4H-SiC(0001) slab whose top-layer Si atoms are each capped with a single H, etch step (*C)3SiH + O(g) → (*C)3Si• + OH(g) (O• taking H), simulation cell of 0.98 nm² by r²SCAN+rVV10 (remark: this method missed its lab check on barriers; no saddle was found; on the hexagonally stacked one of this polytype's two terraces; semilocal DFT tends to lower or remove radicals' barriers) => energy barrier measured from the path's initial state 0.00 eV
Ge-terminated Si(001)-(2×1), clean apart from the reaction site, with Ge as the top atomic layer, reaction In(CH3)2* → InCH3* + CH3* (decomposition of an adsorbed fragment; the group's CH3 moves to a surface Ge atom that is three or more bonds from its site, and its In atom bonds to a surface Ge atom that is two bonds from its site) at the two atoms of one dimer (Ge-In(CH3)2 and Ge-CH3), A = 2.36 nm² per surface cell by r²SCAN+rVV10 (remark: this method missed its lab check on barriers; a state with two lone dangling bonds may have a lower, spin-polarized form) => activation barrier 0.11 eV
H-passivated GaN(0001), except at the reaction site, reaction Al(CH3)3(g) + NH2* → NH(Al(CH3)2)* + CH4(g) (exchange with a surface group; the two bonds swap partners) at a surface Ga atom, H-covered to 0.75 monolayer, next to an H-covered Ga, 1.05 nm² periodic surface cell by rev-vdW-DF2//r²SCAN+rVV10 (remark: not checked against measurements; other bonds change too; the surface rearranged as it relaxed) => activation barrier from the start of the path 1.79 eV, relative energy of the transition state (zero = separated reactants) -0.30 eV, barrier for the back reaction of the adsorbed products 1.42 eV
clean Si(001)-2×1, strained by +3.0% in its plane, reaction Ga (second layer) + Si (top layer) → Ga (top layer) + Si (second layer) (direct exchange between the top two layers; the two bonded atoms swap places directly, with no adatom or vacancy to help), 2.51 nm² cell by HSE06-D3(BJ)//r²SCAN+rVV10 (remark: not checked against measurements; a bare dimer is flat rather than buckled in some state; a structure isn't fully relaxed; its electronic state is in doubt; on this stretched face a flat dimer may be lower; other bonds change too) => activation barrier 1.79 eV, reverse activation barrier Ea(rev) 2.31 eV
OH-terminated amorphous Al2O3 (7.2 OH nm⁻²), reaction O-H* + HfCpCl3 → O-HfCl3* + CpH (HfCpCl3 = trichloro(cyclopentadienyl)hafnium), A = 1.11 nm² per cell by ωB97M-V//r²SCAN+rVV10 (remark: r2SCAN+rVV10 missed its lab check on barriers; a higher saddle may lie on the way; includes a surface proton's move; one patch of a glass that a learned potential made; other bonds change too; the slab has a lower form) => activation barrier relative to the adsorbed state 1.46 eV
hydroxylated α-quartz SiO2(0001) (9.7 geminal silanols/nm²), etch step (*O)2SiF2 + CHF3(g) → (*O)SiF3 + *OCHF2 (CHF3 breaking the Si-O back bond), simulation cell of 1.44 nm² by HSE06-D3(BJ)//r²SCAN+rVV10 with a CCSD(T) cluster correction (remark: r2SCAN+rVV10 missed its lab check on barriers) => Ea (from the adsorbed state) 3.27 eV, transition state energy ETS referenced to the free reactants 2.98 eV, backward barrier 1.36 eV
SnO2(110) (rutile, fluorinated, terminal F: 4.7 nm⁻², bridging F: 4.7 nm⁻²), etch step *SnF + *O + HF(g) + H2O(g) → *SnF-F + *O-H + H2O(g) (HF splitting its H-F bond over SnF and O, with H2O as the proton's relay), surface area of 1.29 nm² per cell by r²SCAN+rVV10 (remark: not checked against measurements; a barrierless path may exist; a higher saddle may lie on the way; sensitive to the slab's thickness; the products lie above the transition state; the saddle covers only a later part of the step) => activation barrier relative to the initial state 0.17 eV, apparent activation barrier relative to the separated reactants -1.15 eV
otherwise clean Ge(001)-(2×1) with the first atom dimerised to one As atom, reaction H* + H* → H2(g) (recombinative desorption) at neighbouring atoms of two dimers in one row (Ge-H and Ge-H), A = 2.56 nm² per surface cell by rev-vdW-DF2//r²SCAN+rVV10 (remark: r2SCAN+rVV10 missed its lab check on barriers) => activation barrier 1.32 eV, barrier for the back reaction of the adsorbed products 0.49 eV
Si(111) with one H bonded to every outermost Si atom, etch step (*Si)GeI3 + HF(g) → *SiH + GeI3F(g) (HF breaking the last Ge-Si back bond), surface area of 1.15 nm² per cell by HSE06-D3(BJ)//r²SCAN+rVV10 with a ωB97M-V cluster correction (remark: r2SCAN+rVV10 missed its lab check on barriers) => Ea from the adsorbed state 2.71 eV, apparent activation barrier relative to the separated reactants 2.50 eV, ETS − E_products(ads) 2.49 eV
adsorbate-free InN(11-20), reaction Si (adatom) + In (top layer) → Si (top layer) + In (adatom) (an adatom's exchange into the top layer), A = 1.40 nm² per surface cell by HSE06-D3(BJ)//r²SCAN+rVV10 (remark: not checked against measurements) => activation barrier 0.05 eV, reverse activation barrier Ea(rev) 2.56 eV
hydroxylated (010) surface of β-Ga2O3 with terminal and bridging OH densities of 5.8 and 5.8 nm⁻², respectively, reaction OH* + EtSH → SEt* + H2O (surface group's replacement), A = 1.37 nm² per surface cell by HSE06-D3(BJ)//r²SCAN+rVV10 (remark: not checked against measurements) => Ea from the adsorbed state 0.38 eV, relative energy of the transition state (zero = separated reactants) -0.37 eV, barrier for the back reaction of the adsorbed products 0.47 eV, overall activation energy, largest rise from any state to a later one, with desorption included 0.50 eV
OH-terminated amorphous HfO2 (6.7 OH nm⁻²), reaction [C5H7O2]* + Ru(EtCp)2 → EtCp* + [C5H7O2]Ru(EtCp)* (Ru(EtCp)2 = bis(ethylcyclopentadienyl)ruthenium) at a full inhibitor layer of acetylacetone (enol) (bound by Hacac + OH* → C5H7O2* + H2O; 3.3 per nm²), A = 1.19 nm² per cell by ωB97M-V//r²SCAN+rVV10 (remark: not checked against measurements; crowded by its periodic images; from a constrained structure, not a true saddle; one patch of a glass that a learned potential made) => activation barrier relative to the adsorbed state 4.96 eV